Compound & System & Method & Remark & Result \\
\hline
Cl-modified (100) Si (2×1 reconstruction, starting termination of 1 OH + 1 H per dimer, OH on one side of the row only, 1.7 Cl-for-OH substitutions per nm²) & recoil ejection of Cl from the surface, kick along the outward normal to the Cl atom, which has 1 Cl-Si bond to the surface and lies 0.10 Å below the highest atom, 1.18 nm² cell at 0 K & r²SCAN & this method missed its lab check on differences between elements' cohesive energies & frozen-geometry removal energy E_rem of neutral Cl 4.18 eV \\
α-cristobalite SiO2(101) at a coverage of 4.9 F/nm² & recoil ejection of O from the surface, kick 25° from the outward normal at a random open azimuth to the O atom, which has 2 O-Si bonds to the surface and lies 1.42 Å below the highest atom, 1.63 nm² cell at 0 K & HSE06 on r2SCAN geometries & not checked against measurements & frozen-geometry removal energy E_rem of neutral O 9.27 eV \\
Si0.5Ge0.5(100)-(2×1):Cl surface with one Cl bonded to each dimer atom & recoil ejection of Cl from the surface, kick 50° from the outward normal at a random open azimuth to the Cl atom, which has 1 Cl-Ge bond to the surface and is outermost, 1.22 nm² cell at 0 K & RPBE on r2SCAN geometries & not checked against measurements & frozen-geometry removal energy E_rem of neutral Cl 3.27 eV \\
β-Si3N4(0001) with 6.0 F and 6.0 NH per nm² & recoil ejection of N from the surface, kick along the outward normal to the N atom, which has 3 N-Si bonds to the surface and lies 1.13 Å below the highest atom, 1.50 nm² cell at 0 K & r2SCAN+rVV10 on r2SCAN geometries & not checked against measurements & frozen-geometry removal energy E_rem of neutral N 11.74 eV \\
(0001)-oriented ruthenium with 5.3 × 10¹⁴ hydrogen atoms/cm² added to its bare surface & recoil ejection of H from the surface, kick along the outward normal to the H atom, which has 3 H-Ru bonds to the surface and is outermost, 0.76 nm² cell at 0 K & PBEsol on r2SCAN geometries & the same calculation in r2SCAN missed its lab check on differences between elements' cohesive energies & frozen-geometry removal energy E_rem of neutral H 3.09 eV \\
amorphous HfO2 with 6.7 OH per nm², then modified (OH replaced by Cl: 0.8 per nm²) & recoil ejection of Cl from the surface, kick along the outward normal to the Cl atom, which has 1 Cl-Hf bond to the surface and is outermost, 1.19 nm² cell at 0 K & HSE06 on r2SCAN geometries & not checked against measurements; a learned potential made the glass & frozen-geometry removal energy E_rem of neutral Cl 5.68 eV \\
Ge(100)-(2×1), with one SH and one H on each dimer, and every SH on the same side of the row & recoil ejection of SH from the surface, kick along the outward normal to the group SH as a whole, which has 1 S-Ge bond to the surface and whose S lies 0.23 Å below the highest atom, 1.28 nm² cell at 0 K & HSE06 on r2SCAN geometries & the same calculation in r2SCAN missed its lab check on differences between elements' cohesive energies & energy required to fully detach neutral SH without re-optimisation of either fragment 3.00 eV \\
(111)-oriented copper with 18.2 × 10¹⁴ hydrogen atoms/cm² added to its bare surface & recoil ejection of H from the surface, kick along the outward normal to the H atom, which has 3 H-Cu bonds to the surface and is outermost, 0.66 nm² cell at 0 K & PBEsol on r2SCAN geometries & the same calculation in r2SCAN missed its lab check on differences between elements' cohesive energies & frozen-geometry removal energy E_rem of neutral H 2.54 eV \\